Calculations on arsenic replacing magnesium in MgO in Fm-3m, No. 225 (+1 charge state, 1 × 10²⁰ defects per cm³, at 300 K within the relaxation time approximation, excluding scattering by free carriers) with r2SCAN + T-matrix and Boltzmann transport (remark: this method missed its lab check on dopants that give free carriers; the defect's scattering is probably a little low) yield a phonon frequency (below which 50% of the heat is carried) of 6.3 THz and a phonon mean free path (below which 50% of the heat is carried) of 31 nm.
Calculations on ZB InP (RTA, 300 K) with PBEsol (partly with r2SCAN force constants) + Boltzmann transport (3- and 4-phonon and isotope scattering) yield a phonon frequency (below which 10% of the heat is carried) of 0.49 THz, a phonon frequency (below which 50% of the heat is carried) of 1.4 THz and a phonon frequency (below which 90% of the heat is carried) of 2.5 THz.
Calculations on magnesium replacing silicon in 3C-SiC (-2 charge state, 1 × 10²⁰ defects per cm³, at 300 K within the relaxation time approximation, excluding scattering by free carriers) with HSE06 (partly with r2SCAN force constants) + T-matrix and Boltzmann transport (remark: the same calculation in r2SCAN missed its lab check on dopants that give free carriers; the defect's scattering is probably a little low; may not be converged in the phonon mesh) yield a phonon frequency (below which 50% of the heat is carried) of 4.1 THz and a phonon mean free path (below which 50% of the heat is carried) of 970 nm.
Calculations on interstitial magnesium in α-Ge (+2 charge state, 1 × 10²⁰ defects per cm³, at 300 K within the relaxation time approximation, excluding scattering by free carriers) with PBEsol (partly with r2SCAN force constants) + T-matrix and Boltzmann transport (remark: the same calculation in r2SCAN missed its lab check on dopants that give free carriers; the host's gap nearly or wholly closes in this functional) yield a phonon frequency (below which 50% of the heat is carried) of 1.1 THz and a phonon mean free path (below which 50% of the heat is carried) of 710 nm.
With HSE06 (partly with r2SCAN force constants) + T-matrix and Boltzmann transport, we obtain for Mo on Al's site in zinc-blende AlAs in F-43m (charge +1, 2 unpaired electrons, no free-carrier scattering, 1e20 defects/cm³, 300 K, relaxation-time approximation) (remark: the same calculation in r2SCAN missed its lab check on dopants that give free carriers; the defect's scattering is probably a little low; leaves out scattering by the defect's spin or reorientation) a phonon frequency (below which 50% of the heat is carried) of 1.7 THz and a phonon mean free path (below which 50% of the heat is carried) of 220 nm.
Calculations on tungsten replacing gallium in GaInZnO4 in R3m, No. 160 (modeled as ordered, q = +3 defects at 1E20/cm³, 300 K, single-mode relaxation-time approximation, no phonon scattering by electrons or holes) with HSE06 (partly with r2SCAN force constants) + T-matrix and Boltzmann transport (remark: the same calculation in r2SCAN missed its lab check on dopants that give free carriers; the defect's scattering is probably a little low; the real, disordered material conducts heat much less well) yield a phonon frequency (below which 50% of the heat is carried) of 1.3 THz and a phonon mean free path (below which 50% of the heat is carried) of 230 nm.
With r2SCAN + T-matrix and Boltzmann transport, we obtain for interstitial H in diamond cubic Si in Fd-3m (charge +1, no free-carrier scattering, 1e20 defects/cm³, 300 K, relaxation-time approximation) (remark: this method missed its lab check on dopants that give free carriers; rough, as an atom is too loosely held to be harmonic) a phonon frequency (below which 50% of the heat is carried) of 2.1 THz and a phonon mean free path (below which 50% of the heat is carried) of 1000 nm.
With r2SCAN + T-matrix and Boltzmann transport, we obtain for Ge on Al's site in wurtzite AlN in P63mc (charge -1, no free-carrier scattering, 1e20 defects/cm³, 300 K, relaxation-time approximation) (remark: this method missed its lab check on dopants that give free carriers; the defect's scattering is probably a little low) a phonon frequency (below which 50% of the heat is carried) of 5.6 THz and a phonon mean free path (below which 50% of the heat is carried) of 59 nm.
Calculations on zirconium replacing germanium in zinc-blende Ge0.5Si0.5 (RTA at 300 K, ordered configuration, 1×10²⁰ cm⁻³ neutral defects, Zr displaced from the lattice site on relaxation) with HSE06 (partly with r2SCAN force constants) + T-matrix and Boltzmann transport (remark: the same calculation in r2SCAN missed its lab check; from a small supercell, whose images affect the defect strongly; the real, disordered material conducts heat much less well) yield a phonon frequency (below which 50% of the heat is carried) of 1.3 THz and a phonon mean free path (below which 50% of the heat is carried) of 880 nm.
Calculations on cadmium replacing gallium in cubic GaAs (-1 charge state, 1 × 10²⁰ defects per cm³, at 300 K within the relaxation time approximation, excluding scattering by free carriers) with r2SCAN + T-matrix and Boltzmann transport (remark: this method missed its lab check on dopants that give free carriers; the defect's scattering is probably a little low) yield a phonon frequency (below which 50% of the heat is carried) of 1.5 THz and a phonon mean free path (below which 50% of the heat is carried) of 140 nm.
Calculations on indium replacing zinc in wurtzite ZnO (+1 charge state, 1 × 10²⁰ defects per cm³, at 300 K within the relaxation time approximation, excluding scattering by free carriers) with PBEsol (partly with r2SCAN force constants) + T-matrix and Boltzmann transport (remark: the same calculation in r2SCAN missed its lab check on dopants that give free carriers; the defect's scattering is probably a little low) yield a phonon frequency (below which 50% of the heat is carried) of 1.9 THz and a phonon mean free path (below which 50% of the heat is carried) of 110 nm.
With r2SCAN + T-matrix and Boltzmann transport, we obtain for silicon replacing aluminum in α-Al2O3 in R-3c, No. 167 (-1 charge state, 1 × 10²⁰ defects per cm³, at 300 K within the relaxation time approximation, excluding scattering by free carriers) (remark: this method missed its lab check on dopants that give free carriers; the defect's scattering is probably a little low) a phonon frequency (below which 50% of the heat is carried) of 3.9 THz and a phonon mean free path (below which 50% of the heat is carried) of 52 nm.
Calculations on V on Si's site in β-Si3N4 in P63/m (charge -1, 2 unpaired electrons, no free-carrier scattering, 1e20 defects/cm³, 300 K, relaxation-time approximation) with PBEsol (partly with r2SCAN force constants) + T-matrix and Boltzmann transport (remark: the same calculation in r2SCAN missed its lab check on dopants that give free carriers; the defect's scattering is probably a little low; leaves out scattering by the defect's spin or reorientation; this method makes the pure crystal's conductivity far too high) yield a phonon frequency (below which 50% of the heat is carried) of 3.0 THz and a phonon mean free path (below which 50% of the heat is carried) of 210 nm.
Calculations on interstitial Fe in rutile SnO2 in P42/mnm (charge +3, 5 unpaired electrons, no free-carrier scattering, 1e20 defects/cm³, 300 K, relaxation-time approximation) with r2SCAN + T-matrix and Boltzmann transport (remark: this method missed its lab check on dopants that give free carriers; the defect's scattering is probably a little low; leaves out scattering by the defect's spin or reorientation) yield a phonon frequency (below which 50% of the heat is carried) of 2.2 THz and a phonon mean free path (below which 50% of the heat is carried) of 82 nm.
Calculations on Ni on In's site in bixbyite In2O3 in Ia-3 (S6-symmetric In site, charge +1, no free-carrier scattering, 1e20 defects/cm³, 300 K, relaxation-time approximation) with PBEsol (partly with r2SCAN force constants) + T-matrix and Boltzmann transport (remark: the same calculation in r2SCAN missed its lab check on dopants that give free carriers; the defect's scattering is probably a little low; the change in the bonds probably reaches beyond the atoms calculated) yield a phonon frequency (below which 50% of the heat is carried) of 1.5 THz and a phonon mean free path (below which 50% of the heat is carried) of 120 nm.
With PBEsol (partly with r2SCAN force constants) + T-matrix and Boltzmann transport, we obtain for hydrogen replacing nitrogen in c-BN (charge state +1, 1 unpaired electron, free-carrier scattering neglected, defect concentration 1 × 10²⁰ cm⁻³, T = 300 K, RTA) (remark: the same calculation in r2SCAN missed its lab check on dopants that give free carriers; the defect's scattering is probably a little low; leaves out scattering by the defect's spin or reorientation; from a small supercell, whose images affect the defect strongly) a phonon frequency (below which 50% of the heat is carried) of 5.9 THz and a phonon mean free path (below which 50% of the heat is carried) of 310 nm.
With r2SCAN + T-matrix and Boltzmann transport, we obtain for interstitial aluminum in C in Fd-3m, No. 227 (charge state +2, 1 unpaired electron, free-carrier scattering neglected, defect concentration 1 × 10²⁰ cm⁻³, T = 300 K, RTA) (remark: this method missed its lab check on dopants that give free carriers; leaves out scattering by the defect's spin or reorientation) a phonon frequency (below which 50% of the heat is carried) of 4.5 THz and a phonon mean free path (below which 50% of the heat is carried) of 2500 nm.
Calculations on La on Ga's site in beta-Ga2O3 in C2/m (octahedral Ga site, neutral, 1e20 defects/cm³, 300 K, relaxation-time approximation) with r2SCAN + T-matrix and Boltzmann transport (remark: this method missed its lab check) yield a phonon frequency (below which 50% of the heat is carried) of 2.3 THz and a phonon mean free path (below which 50% of the heat is carried) of 38 nm.
With PBEsol (partly with r2SCAN force constants) + T-matrix and Boltzmann transport, we obtain for nitrogen replacing arsenic in zinc-blende BAs (uncharged defects at 1E20/cm3, 300 K, relaxation-time approx.) (remark: the same calculation in r2SCAN missed its lab check) a phonon frequency (below which 50% of the heat is carried) of 3.4 THz and a phonon mean free path (below which 50% of the heat is carried) of 390 nm.
Calculations on Si on As's site in zinc-blende InAs in F-43m (charge -1, no free-carrier scattering, 1e20 defects/cm³, 300 K, relaxation-time approximation) with HSE06 (partly with r2SCAN force constants) + T-matrix and Boltzmann transport (remark: the same calculation in r2SCAN missed its lab check on dopants that give free carriers; the defect's scattering is probably a little low) yield a phonon frequency (below which 50% of the heat is carried) of 1.1 THz and a phonon mean free path (below which 50% of the heat is carried) of 450 nm.
With HSE06 (partly with r2SCAN force constants) + T-matrix and Boltzmann transport, we obtain for a vacancy on Sb's site in AlSb in F-43m (charge +3, no free-carrier scattering, 1e20 defects/cm³, 300 K, relaxation-time approximation) (remark: the same calculation in r2SCAN missed its lab check on dopants that give free carriers; the defect's scattering is probably a little low; a lower structure may have been missed; this charge state may not be the stable one) a phonon frequency (below which 50% of the heat is carried) of 0.87 THz and a phonon mean free path (below which 50% of the heat is carried) of 330 nm.
Calculations on Cu on Al's site in zinc-blende AlP in F-43m (charge -2, no free-carrier scattering, 1e20 defects/cm³, 300 K, relaxation-time approximation) with HSE06 (partly with r2SCAN force constants) + T-matrix and Boltzmann transport (remark: the same calculation in r2SCAN missed its lab check on dopants that give free carriers; the defect's scattering is probably a little low) yield a phonon frequency (below which 50% of the heat is carried) of 2.2 THz and a phonon mean free path (below which 50% of the heat is carried) of 230 nm.